Relaxed structures from a DFT study of the Si vacancy on Si-terminated MnP-type PdSi(001)

They can include metastable forms and reference structures, such as a clean host or a free molecule. Learned potentials proposed many of the starting structures, and made any amorphous part.

A slab (Pd72Si83), relaxed in r2SCAN with the first 72 atoms held:
155
Lattice="10.3501 -11.1664 0 10.3501 11.1664 0 0 0 24" pbc="T T F"
Si 7.763 -6.566 6.5
Si 11.213 -6.566 6.5
Si 4.313 -0.982 6.5
Si 7.763 -0.982 6.5
Si 11.213 -0.982 6.5
Si 14.663 -0.982 6.5
Si 18.113 -0.982 6.5
Si 4.313 4.601 6.5
Si 7.763 4.601 6.5
Si 11.213 4.601 6.5
Si 14.663 4.601 6.5
Si 11.213 10.184 6.5
Pd 9.488 -8.358 7.228
Pd 12.938 -8.358 7.228
Pd 2.587 -2.775 7.228
Pd 6.038 -2.775 7.228
Pd 9.488 -2.775 7.228
Pd 12.938 -2.775 7.228
Pd 16.388 -2.775 7.228
Pd 6.038 2.808 7.228
Pd 9.488 2.808 7.228
Pd 12.938 2.808 7.228
Pd 16.388 2.808 7.228
Pd 9.488 8.391 7.228
Pd 6.038 -5.567 7.951
Pd 9.488 -5.567 7.951
Pd 12.938 -5.567 7.951
Pd 2.587 0.016 7.951
Pd 6.038 0.016 7.951
Pd 9.488 0.016 7.951
Pd 12.938 0.017 7.951
Pd 16.388 0.017 7.951
Pd 19.838 0.017 7.951
Pd 6.038 5.6 7.951
Pd 9.488 5.6 7.951
Pd 12.938 5.6 7.951
Si 11.213 -9.357 8.679
Si 4.313 -3.774 8.679
Si 7.763 -3.774 8.679
Si 11.213 -3.774 8.679
Si 14.663 -3.774 8.679
Si 4.313 1.809 8.679
Si 7.763 1.809 8.679
Si 11.213 1.809 8.679
Si 14.663 1.809 8.679
Si 18.113 1.809 8.679
Si 7.763 7.393 8.679
Si 11.213 7.393 8.679
Si 9.488 -7.393 9.565
Si 12.938 -7.393 9.565
Si 2.587 -1.809 9.565
Si 6.038 -1.809 9.565
Si 9.488 -1.809 9.565
Si 12.938 -1.809 9.565
Si 16.388 -1.809 9.565
Si 6.038 3.774 9.565
Si 9.488 3.774 9.565
Si 12.938 3.774 9.565
Si 16.388 3.774 9.565
Si 9.488 9.357 9.565
Pd 7.763 -5.6 10.294
Pd 11.213 -5.6 10.294
Pd 14.663 -5.6 10.294
Pd 0.863 -0.016 10.294
Pd 4.313 -0.017 10.294
Pd 7.763 -0.016 10.294
Pd 11.213 -0.017 10.294
Pd 14.663 -0.017 10.294
Pd 18.113 -0.017 10.294
Pd 7.763 5.567 10.294
Pd 11.213 5.567 10.294
Pd 14.663 5.567 10.294
Pd 14.658 -2.815 10.944
Pd 4.313 2.768 10.915
Pd 14.638 2.771 10.93
Pd 11.232 8.366 10.919
Pd 11.214 -8.423 10.981
Pd 4.355 -2.819 11.002
Pd 7.783 -2.827 11.043
Pd 11.159 -2.803 11.002
Pd 18.076 -2.809 10.992
Pd 7.776 2.801 10.975
Pd 11.216 2.778 10.969
Pd 18.099 2.789 11.012
Si 12.924 0.946 11.749
Si 6.032 1.001 11.738
Si 12.94 6.559 11.726
Si 9.47 -10.201 11.792
Si 6.071 -4.65 11.823
Si 12.924 -4.658 11.76
Si 9.507 -4.573 11.792
Si 2.607 0.9 11.76
Si 16.386 0.944 11.756
Si 9.479 0.981 11.774
Si 6.053 6.518 11.809
Si 9.479 6.558 11.768
Si 14.641 -0.964 12.62
Si 7.674 -0.938 12.607
Si 11.271 4.609 12.636
Si 14.596 4.621 12.626
Si 11.26 -6.709 12.666
Si 4.33 -1.051 12.679
Si 18.003 -1.064 12.726
Si 11.149 -0.972 12.731
Si 0.864 -0.933 12.714
Si 4.319 4.595 12.654
Si 7.832 4.625 12.745
Si 7.825 -6.663 12.848
Pd 9.577 8.494 13.146
Pd 2.524 -2.721 13.184
Pd 12.963 -2.741 13.167
Pd 2.722 2.77 13.197
Pd 12.968 2.83 13.224
Pd 16.177 2.795 13.218
Pd 5.979 2.919 13.165
Pd 16.238 -2.774 13.28
Pd 9.526 2.887 13.256
Pd 9.504 -8.431 13.373
Pd 6.067 -2.816 13.403
Pd 9.556 -2.729 13.485
Pd 9.732 -5.495 14.033
Pd 5.905 0.106 14.024
Pd 5.966 -5.692 14.127
Pd 16.282 0.028 14.134
Pd 12.948 0.06 14.126
Pd 9.735 5.682 14.117
Pd 12.964 5.683 14.117
Pd 12.888 -5.713 14.179
Pd 2.675 0 14.169
Pd 19.649 -0.02 14.163
Pd 9.321 0.144 14.162
Pd 6.096 5.572 14.208
Si 11.271 -9.483 14.748
Si 11.198 1.68 14.709
Si 18.013 1.832 14.719
Si 7.861 -4.174 14.783
Si 14.559 -3.983 14.755
Si 11.521 -3.783 14.925
Si 4.216 -3.71 14.922
Si 7.818 -1.565 15.036
Si 4.446 1.87 15.01
Si 11.06 7.591 14.997
Si 14.492 1.947 15.104
Si 17.306 -3.604 15.416
Si 8.554 2.122 15.446
Si 9.01 8.913 15.433
Si 6.396 3.309 15.479
Si 12.847 -7.879 15.585
Si 2.537 -2.1 15.57
Si 13.12 -1.997 15.569
Si 16.442 3.376 15.615
Si 12.704 3.678 15.576
Si 15.645 -1.936 15.704
Si 10.254 3.753 15.682
Si 6.299 -3.013 16.087

A slab (Pd72Si83), relaxed in r2SCAN with the first 72 atoms held:
155
Lattice="10.3501 -11.1664 0 10.3501 11.1664 0 0 0 24" pbc="T T F"
Si 7.763 -6.566 6.5
Si 11.213 -6.566 6.5
Si 4.313 -0.982 6.5
Si 7.763 -0.982 6.5
Si 11.213 -0.982 6.5
Si 14.663 -0.982 6.5
Si 18.113 -0.982 6.5
Si 4.313 4.601 6.5
Si 7.763 4.601 6.5
Si 11.213 4.601 6.5
Si 14.663 4.601 6.5
Si 11.213 10.184 6.5
Pd 9.488 -8.358 7.228
Pd 12.938 -8.358 7.228
Pd 2.587 -2.775 7.228
Pd 6.038 -2.775 7.228
Pd 9.488 -2.775 7.228
Pd 12.938 -2.775 7.228
Pd 16.388 -2.775 7.228
Pd 6.038 2.808 7.228
Pd 9.488 2.808 7.228
Pd 12.938 2.808 7.228
Pd 16.388 2.808 7.228
Pd 9.488 8.391 7.228
Pd 6.038 -5.567 7.951
Pd 9.488 -5.567 7.951
Pd 12.938 -5.567 7.951
Pd 2.587 0.016 7.951
Pd 6.038 0.016 7.951
Pd 9.488 0.016 7.951
Pd 12.938 0.017 7.951
Pd 16.388 0.017 7.951
Pd 19.838 0.017 7.951
Pd 6.038 5.6 7.951
Pd 9.488 5.6 7.951
Pd 12.938 5.6 7.951
Si 11.213 -9.357 8.679
Si 4.313 -3.774 8.679
Si 7.763 -3.774 8.679
Si 11.213 -3.774 8.679
Si 14.663 -3.774 8.679
Si 4.313 1.809 8.679
Si 7.763 1.809 8.679
Si 11.213 1.809 8.679
Si 14.663 1.809 8.679
Si 18.113 1.809 8.679
Si 7.763 7.393 8.679
Si 11.213 7.393 8.679
Si 9.488 -7.393 9.565
Si 12.938 -7.393 9.565
Si 2.587 -1.809 9.565
Si 6.038 -1.809 9.565
Si 9.488 -1.809 9.565
Si 12.938 -1.809 9.565
Si 16.388 -1.809 9.565
Si 6.038 3.774 9.565
Si 9.488 3.774 9.565
Si 12.938 3.774 9.565
Si 16.388 3.774 9.565
Si 9.488 9.357 9.565
Pd 7.763 -5.6 10.294
Pd 11.213 -5.6 10.294
Pd 14.663 -5.6 10.294
Pd 0.863 -0.016 10.294
Pd 4.313 -0.017 10.294
Pd 7.763 -0.016 10.294
Pd 11.213 -0.017 10.294
Pd 14.663 -0.017 10.294
Pd 18.113 -0.017 10.294
Pd 7.763 5.567 10.294
Pd 11.213 5.567 10.294
Pd 14.663 5.567 10.294
Pd 4.311 -2.82 10.932
Pd 11.207 -2.811 10.94
Pd 14.676 -2.82 10.947
Pd 7.783 2.766 10.947
Pd 14.649 2.777 10.929
Pd 7.769 -8.371 11.016
Pd 11.229 -8.407 10.985
Pd 7.766 -2.812 10.957
Pd 4.283 2.786 11.011
Pd 11.223 2.785 10.984
Pd 7.764 8.351 10.987
Pd 11.187 8.373 10.953
Si 16.371 0.973 11.732
Si 9.486 -10.173 11.774
Si 6.064 -4.68 11.777
Si 16.357 -4.679 11.81
Si 9.472 -4.619 11.759
Si 12.964 -4.637 11.763
Si 6.045 0.937 11.776
Si 9.474 0.935 11.786
Si 12.944 0.92 11.781
Si 2.596 0.97 11.822
Si 9.509 6.572 11.791
Si 12.924 6.552 11.76
Si 11.163 -6.571 12.575
Si 4.301 -1.051 12.641
Si 14.705 -1 12.645
Si 18.042 -1.016 12.642
Si 14.672 4.646 12.645
Si 7.72 -1.04 12.713
Si 11.24 -1.017 12.696
Si 7.803 4.592 12.654
Si 11.236 4.595 12.706
Si 11.178 10.245 12.719
Si 7.793 -6.616 12.807
Si 4.266 4.54 12.824
Pd 2.555 -2.688 13.148
Pd 6.006 -2.796 13.188
Pd 9.51 -2.709 13.204
Pd 12.96 -2.716 13.166
Pd 6.154 2.829 13.196
Pd 9.464 2.824 13.246
Pd 13.021 2.811 13.22
Pd 16.205 2.832 13.213
Pd 9.529 -8.329 13.345
Pd 16.336 -2.786 13.254
Pd 9.522 8.478 13.271
Pd 12.908 -8.36 13.396
Pd 9.622 -5.461 14.124
Pd 12.666 -5.525 14.108
Pd 5.894 -0.097 14.121
Pd 16.419 0.064 14.093
Pd 19.637 0.118 14.139
Pd 13.038 5.598 14.096
Pd 6.056 -5.595 14.173
Pd 2.655 -0.011 14.183
Pd 9.439 -0.028 14.187
Pd 13.073 -0.042 14.174
Pd 6.095 5.516 14.208
Pd 9.511 5.63 14.179
Si 11.259 1.611 14.637
Si 4.413 1.779 14.742
Si 18.018 1.9 14.735
Si 7.77 7.342 14.68
Si 11.189 -9.688 14.94
Si 11.354 -3.571 14.939
Si 7.694 -3.76 14.973
Si 4.085 -3.713 14.955
Si 11.17 -7.31 15.074
Si 14.473 1.919 15.114
Si 8.24 1.951 15.259
Si 15.4 -3.728 15.456
Si 13.383 -2.392 15.501
Si 2.167 -2.31 15.477
Si 10.447 7.59 15.523
Si 5.886 -2.234 15.553
Si 9.472 -2.243 15.59
Si 6.12 3.25 15.582
Si 16.405 3.417 15.601
Si 10.059 3.594 15.607
Si 12.573 3.572 15.574
Si 16.854 -1.864 15.662
Si 8.92 9.361 15.676

A slab (Pd72Si83), relaxed in r2SCAN with the first 72 atoms held:
155
Lattice="10.3501 -11.1664 0 10.3501 11.1664 0 0 0 24" pbc="T T F"
Si 7.763 -6.566 6.5
Si 11.213 -6.566 6.5
Si 4.313 -0.982 6.5
Si 7.763 -0.982 6.5
Si 11.213 -0.982 6.5
Si 14.663 -0.982 6.5
Si 18.113 -0.982 6.5
Si 4.313 4.601 6.5
Si 7.763 4.601 6.5
Si 11.213 4.601 6.5
Si 14.663 4.601 6.5
Si 11.213 10.184 6.5
Pd 9.488 -8.358 7.228
Pd 12.938 -8.358 7.228
Pd 2.587 -2.775 7.228
Pd 6.038 -2.775 7.228
Pd 9.488 -2.775 7.228
Pd 12.938 -2.775 7.228
Pd 16.388 -2.775 7.228
Pd 6.038 2.808 7.228
Pd 9.488 2.808 7.228
Pd 12.938 2.808 7.228
Pd 16.388 2.808 7.228
Pd 9.488 8.391 7.228
Pd 6.038 -5.567 7.951
Pd 9.488 -5.567 7.951
Pd 12.938 -5.567 7.951
Pd 2.587 0.016 7.951
Pd 6.038 0.016 7.951
Pd 9.488 0.016 7.951
Pd 12.938 0.017 7.951
Pd 16.388 0.017 7.951
Pd 19.838 0.017 7.951
Pd 6.038 5.6 7.951
Pd 9.488 5.6 7.951
Pd 12.938 5.6 7.951
Si 11.213 -9.357 8.679
Si 4.313 -3.774 8.679
Si 7.763 -3.774 8.679
Si 11.213 -3.774 8.679
Si 14.663 -3.774 8.679
Si 4.313 1.809 8.679
Si 7.763 1.809 8.679
Si 11.213 1.809 8.679
Si 14.663 1.809 8.679
Si 18.113 1.809 8.679
Si 7.763 7.393 8.679
Si 11.213 7.393 8.679
Si 9.488 -7.393 9.565
Si 12.938 -7.393 9.565
Si 2.587 -1.809 9.565
Si 6.038 -1.809 9.565
Si 9.488 -1.809 9.565
Si 12.938 -1.809 9.565
Si 16.388 -1.809 9.565
Si 6.038 3.774 9.565
Si 9.488 3.774 9.565
Si 12.938 3.774 9.565
Si 16.388 3.774 9.565
Si 9.488 9.357 9.565
Pd 7.763 -5.6 10.294
Pd 11.213 -5.6 10.294
Pd 14.663 -5.6 10.294
Pd 0.863 -0.016 10.294
Pd 4.313 -0.017 10.294
Pd 7.763 -0.016 10.294
Pd 11.213 -0.017 10.294
Pd 14.663 -0.017 10.294
Pd 18.113 -0.017 10.294
Pd 7.763 5.567 10.294
Pd 11.213 5.567 10.294
Pd 14.663 5.567 10.294
Pd 7.788 2.789 10.922
Pd 14.637 2.78 10.918
Pd 11.227 8.368 10.936
Pd 11.217 -8.407 10.984
Pd 4.318 -2.813 10.954
Pd 7.784 -2.81 10.954
Pd 11.227 -2.808 10.995
Pd 14.615 -2.814 10.994
Pd 4.321 2.763 11.006
Pd 11.218 2.79 10.983
Pd 18.094 2.766 10.999
Pd 7.748 8.352 10.962
Si 9.475 0.995 11.736
Si 16.367 0.96 11.745
Si 12.939 6.579 11.744
Si 9.483 -10.225 11.794
Si 6.056 -4.684 11.769
Si 9.476 -4.626 11.783
Si 12.935 -4.623 11.812
Si 6.066 0.929 11.783
Si 2.593 0.963 11.797
Si 12.937 0.953 11.756
Si 6.036 6.514 11.783
Si 9.491 6.575 11.751
Si 11.24 -6.566 12.626
Si 18.073 -1.026 12.631
Si 7.674 -6.713 12.729
Si 4.367 -1.056 12.666
Si 7.781 -1.029 12.709
Si 11.166 -1.017 12.728
Si 14.622 -1.008 12.699
Si 11.272 4.594 12.657
Si 7.831 4.72 12.694
Si 14.616 4.701 12.682
Si 11.207 10.222 12.723
Si 4.378 4.43 12.752
Pd 6.083 -2.806 13.198
Pd 16.361 -2.769 13.235
Pd 2.562 -2.678 13.195
Pd 6.279 2.826 13.209
Pd 16.121 2.824 13.222
Pd 9.406 2.918 13.213
Pd 13.036 2.862 13.215
Pd 9.53 8.495 13.162
Pd 9.519 -8.408 13.324
Pd 9.469 -2.772 13.282
Pd 12.887 -8.393 13.359
Pd 12.869 -2.745 13.352
Pd 9.448 0.168 14.02
Pd 9.418 -5.677 14.074
Pd 13.05 -5.626 14.134
Pd 5.992 -0.076 14.127
Pd 16.452 0.019 14.062
Pd 9.72 5.69 14.102
Pd 12.884 5.756 14.139
Pd 6.062 -5.612 14.184
Pd 2.723 0.001 14.185
Pd 19.626 -0.007 14.2
Pd 12.939 0.092 14.156
Pd 6.043 5.539 14.209
Si 11.215 1.79 14.569
Si 14.726 -3.867 14.734
Si 4.447 1.821 14.69
Si 17.997 1.863 14.687
Si 11.187 -9.662 14.875
Si 7.778 -3.868 14.962
Si 4.349 -3.704 14.961
Si 11.082 7.588 14.989
Si 11.158 -7.233 15.055
Si 14.345 2.019 15.213
Si 10.157 -3.751 15.335
Si 8.15 2.011 15.259
Si 7.057 7.498 15.407
Si 9.069 8.868 15.478
Si 2.58 -2.152 15.566
Si 6.165 -2.181 15.584
Si 15.92 -1.842 15.648
Si 6.08 3.333 15.59
Si 16.395 3.386 15.597
Si 9.974 3.664 15.6
Si 12.539 3.721 15.57
Si 13.516 -1.772 15.658
Si 12.453 -3.848 15.814

A slab (Pd72Si83), relaxed in r2SCAN with the first 72 atoms held:
155
Lattice="10.3501 -11.1664 0 10.3501 11.1664 0 0 0 24" pbc="T T F"
Si 7.763 -6.566 6.5
Si 11.213 -6.566 6.5
Si 4.313 -0.982 6.5
Si 7.763 -0.982 6.5
Si 11.213 -0.982 6.5
Si 14.663 -0.982 6.5
Si 18.113 -0.982 6.5
Si 4.313 4.601 6.5
Si 7.763 4.601 6.5
Si 11.213 4.601 6.5
Si 14.663 4.601 6.5
Si 11.213 10.184 6.5
Pd 9.488 -8.358 7.228
Pd 12.938 -8.358 7.228
Pd 2.587 -2.775 7.228
Pd 6.038 -2.775 7.228
Pd 9.488 -2.775 7.228
Pd 12.938 -2.775 7.228
Pd 16.388 -2.775 7.228
Pd 6.038 2.808 7.228
Pd 9.488 2.808 7.228
Pd 12.938 2.808 7.228
Pd 16.388 2.808 7.228
Pd 9.488 8.391 7.228
Pd 6.038 -5.567 7.951
Pd 9.488 -5.567 7.951
Pd 12.938 -5.567 7.951
Pd 2.587 0.016 7.951
Pd 6.038 0.016 7.951
Pd 9.488 0.016 7.951
Pd 12.938 0.017 7.951
Pd 16.388 0.017 7.951
Pd 19.838 0.017 7.951
Pd 6.038 5.6 7.951
Pd 9.488 5.6 7.951
Pd 12.938 5.6 7.951
Si 11.213 -9.357 8.679
Si 4.313 -3.774 8.679
Si 7.763 -3.774 8.679
Si 11.213 -3.774 8.679
Si 14.663 -3.774 8.679
Si 4.313 1.809 8.679
Si 7.763 1.809 8.679
Si 11.213 1.809 8.679
Si 14.663 1.809 8.679
Si 18.113 1.809 8.679
Si 7.763 7.393 8.679
Si 11.213 7.393 8.679
Si 9.488 -7.393 9.565
Si 12.938 -7.393 9.565
Si 2.587 -1.809 9.565
Si 6.038 -1.809 9.565
Si 9.488 -1.809 9.565
Si 12.938 -1.809 9.565
Si 16.388 -1.809 9.565
Si 6.038 3.774 9.565
Si 9.488 3.774 9.565
Si 12.938 3.774 9.565
Si 16.388 3.774 9.565
Si 9.488 9.357 9.565
Pd 7.763 -5.6 10.294
Pd 11.213 -5.6 10.294
Pd 14.663 -5.6 10.294
Pd 0.863 -0.016 10.294
Pd 4.313 -0.017 10.294
Pd 7.763 -0.016 10.294
Pd 11.213 -0.017 10.294
Pd 14.663 -0.017 10.294
Pd 18.113 -0.017 10.294
Pd 7.763 5.567 10.294
Pd 11.213 5.567 10.294
Pd 14.663 5.567 10.294
Pd 7.773 2.781 10.926
Pd 14.653 2.788 10.932
Pd 11.197 8.356 10.941
Pd 7.79 -8.401 10.995
Pd 11.213 -8.407 10.955
Pd 4.336 -2.815 10.966
Pd 7.822 -2.808 11.004
Pd 11.195 -2.794 10.99
Pd 14.631 -2.801 10.965
Pd 4.291 2.764 10.982
Pd 11.205 2.787 10.968
Pd 7.756 8.352 10.96
Si 6.047 0.949 11.73
Si 12.945 1.002 11.732
Si 9.487 -10.232 11.795
Si 16.374 -4.651 11.756
Si 6.035 -4.629 11.782
Si 9.498 -4.605 11.815
Si 12.943 -4.611 11.776
Si 2.586 0.915 11.793
Si 16.367 0.917 11.772
Si 9.494 0.957 11.757
Si 9.487 6.547 11.766
Si 12.933 6.537 11.781
Si 11.188 -6.569 12.617
Si 4.371 -1.017 12.65
Si 7.773 -6.684 12.705
Si 7.847 -1 12.709
Si 14.591 -1.013 12.715
Si 18.048 -1.045 12.685
Si 11.258 -0.947 12.737
Si 4.327 4.505 12.668
Si 11.158 4.557 12.696
Si 7.753 4.667 12.692
Si 14.645 4.672 12.7
Si 11.224 10.172 12.711
Pd 16.348 -2.775 13.207
Pd 2.564 -2.704 13.167
Pd 6.077 -2.735 13.244
Pd 6.147 2.84 13.165
Pd 16.283 2.823 13.173
Pd 9.394 2.875 13.191
Pd 13.002 2.928 13.185
Pd 9.5 8.446 13.208
Pd 9.59 -8.409 13.326
Pd 12.863 -8.418 13.295
Pd 12.898 -2.754 13.28
Pd 9.618 -2.733 13.376
Pd 12.952 0.24 14.024
Pd 12.978 -5.671 14.079
Pd 9.416 -5.62 14.138
Pd 6.051 0.085 14.102
Pd 12.763 5.583 14.136
Pd 6.112 -5.612 14.185
Pd 2.764 -0.038 14.199
Pd 16.323 -0.05 14.179
Pd 19.743 -0.044 14.187
Pd 9.523 0.143 14.156
Pd 5.913 5.601 14.165
Pd 9.475 5.67 14.177
Si 7.745 -3.83 14.719
Si 4.333 1.824 14.713
Si 18.087 1.759 14.695
Si 11.242 -9.664 14.896
Si 14.572 -3.808 14.941
Si 11.136 1.936 14.892
Si 7.661 1.932 15.021
Si 7.711 7.459 14.951
Si 11.357 7.468 14.979
Si 11.265 -7.256 15.055
Si 14.804 1.87 15.062
Si 12.193 -3.744 15.322
Si 5.06 -3.663 15.419
Si 2.998 -2.376 15.483
Si 5.789 3.494 15.547
Si 9.414 3.551 15.538
Si 16.227 -2.184 15.589
Si 6.537 -1.823 15.646
Si 12.954 3.354 15.562
Si 16.634 3.406 15.575
Si 9.53 8.932 15.581
Si 8.939 -1.718 15.672
Si 9.931 -3.824 15.894

A slab (Pd72Si83), relaxed in r2SCAN with the first 72 atoms held:
155
Lattice="10.3501 -11.1664 0 10.3501 11.1664 0 0 0 24" pbc="T T F"
Si 7.763 -6.566 6.5
Si 11.213 -6.566 6.5
Si 4.313 -0.982 6.5
Si 7.763 -0.982 6.5
Si 11.213 -0.982 6.5
Si 14.663 -0.982 6.5
Si 18.113 -0.982 6.5
Si 4.313 4.601 6.5
Si 7.763 4.601 6.5
Si 11.213 4.601 6.5
Si 14.663 4.601 6.5
Si 11.213 10.184 6.5
Pd 9.488 -8.358 7.228
Pd 12.938 -8.358 7.228
Pd 2.587 -2.775 7.228
Pd 6.038 -2.775 7.228
Pd 9.488 -2.775 7.228
Pd 12.938 -2.775 7.228
Pd 16.388 -2.775 7.228
Pd 6.038 2.808 7.228
Pd 9.488 2.808 7.228
Pd 12.938 2.808 7.228
Pd 16.388 2.808 7.228
Pd 9.488 8.391 7.228
Pd 6.038 -5.567 7.951
Pd 9.488 -5.567 7.951
Pd 12.938 -5.567 7.951
Pd 2.587 0.016 7.951
Pd 6.038 0.016 7.951
Pd 9.488 0.016 7.951
Pd 12.938 0.017 7.951
Pd 16.388 0.017 7.951
Pd 19.838 0.017 7.951
Pd 6.038 5.6 7.951
Pd 9.488 5.6 7.951
Pd 12.938 5.6 7.951
Si 11.213 -9.357 8.679
Si 4.313 -3.774 8.679
Si 7.763 -3.774 8.679
Si 11.213 -3.774 8.679
Si 14.663 -3.774 8.679
Si 4.313 1.809 8.679
Si 7.763 1.809 8.679
Si 11.213 1.809 8.679
Si 14.663 1.809 8.679
Si 18.113 1.809 8.679
Si 7.763 7.393 8.679
Si 11.213 7.393 8.679
Si 9.488 -7.393 9.565
Si 12.938 -7.393 9.565
Si 2.587 -1.809 9.565
Si 6.038 -1.809 9.565
Si 9.488 -1.809 9.565
Si 12.938 -1.809 9.565
Si 16.388 -1.809 9.565
Si 6.038 3.774 9.565
Si 9.488 3.774 9.565
Si 12.938 3.774 9.565
Si 16.388 3.774 9.565
Si 9.488 9.357 9.565
Pd 7.763 -5.6 10.294
Pd 11.213 -5.6 10.294
Pd 14.663 -5.6 10.294
Pd 0.863 -0.016 10.294
Pd 4.313 -0.017 10.294
Pd 7.763 -0.016 10.294
Pd 11.213 -0.017 10.294
Pd 14.663 -0.017 10.294
Pd 18.113 -0.017 10.294
Pd 7.763 5.567 10.294
Pd 11.213 5.567 10.294
Pd 14.663 5.567 10.294
Pd 4.301 -2.822 10.94
Pd 11.234 -2.834 10.945
Pd 4.333 2.772 10.943
Pd 11.206 8.354 10.923
Pd 11.19 -8.38 11.014
Pd 7.764 -2.792 10.952
Pd 14.671 -2.828 10.97
Pd 18.094 -2.792 10.957
Pd 7.787 2.782 11.038
Pd 11.194 2.776 10.973
Pd 14.7 2.791 10.975
Pd 18.081 2.751 10.992
Si 6.039 -4.619 11.742
Si 2.592 0.944 11.741
Si 12.939 0.97 11.713
Si 12.947 6.534 11.733
Si 9.485 -10.19 11.811
Si 12.917 -4.694 11.801
Si 9.509 -4.638 11.758
Si 16.426 -4.59 11.77
Si 6.045 0.953 11.807
Si 16.37 0.993 11.807
Si 9.456 6.52 11.79
Si 9.47 0.92 11.851
Si 7.68 -6.611 12.581
Si 4.246 -1.054 12.622
Si 11.291 -1.044 12.607
Si 14.635 -1.026 12.61
Si 11.244 4.606 12.642
Si 18.05 -0.927 12.72
Si 4.367 4.578 12.666
Si 14.726 4.663 12.732
Si 11.219 10.168 12.65
Si 11.139 -6.616 12.8
Si 7.795 -1.008 12.803
Si 7.801 4.512 12.833
Pd 9.485 8.485 13.137
Pd 12.935 -2.806 13.243
Pd 6.021 -2.742 13.188
Pd 9.533 -2.742 13.183
Pd 2.696 2.806 13.199
Pd 12.966 2.87 13.161
Pd 12.877 8.419 13.172
Pd 16.407 -2.664 13.259
Pd 5.937 2.789 13.307
Pd 9.427 -8.364 13.37
Pd 9.572 2.794 13.354
Pd 16.275 2.852 13.392
Pd 6.049 5.71 14.042
Pd 6.193 -5.452 14.132
Pd 9.2 -5.545 14.092
Pd 5.887 -0.124 14.14
Pd 12.997 -0.004 14.107
Pd 9.71 5.611 14.135
Pd 12.976 5.696 14.108
Pd 12.954 -5.67 14.204
Pd 9.731 -0.139 14.212
Pd 2.593 -0.022 14.156
Pd 19.857 -0.008 14.183
Pd 16.146 0.134 14.191
Si 11.249 -9.399 14.738
Si 14.676 -3.866 14.719
Si 11.381 1.689 14.718
Si 7.909 -3.58 14.918
Si 18.046 1.487 14.913
Si 14.433 1.884 14.944
Si 11.058 7.534 14.938
Si 4.259 -3.688 14.957
Si 4.259 1.743 15.02
Si 7.667 -7.32 15.065
Si 11.96 -3.743 15.405
Si 6.632 1.833 15.394
Si 9.08 8.89 15.447
Si 9.926 -2.446 15.543
Si 2.495 -2.137 15.536
Si 7.039 7.551 15.478
Si 12.835 -7.816 15.602
Si 6.08 -2.209 15.579
Si 12.859 3.696 15.559
Si 13.448 -1.921 15.676
Si 15.848 -1.846 15.683
Si 8.985 1.712 15.668
Si 10.317 3.664 15.744
